Crystal	Symmetry	Theory	Theoretical direct band gap [eV]
TiNBr	P4/nmm	HSE06	1.56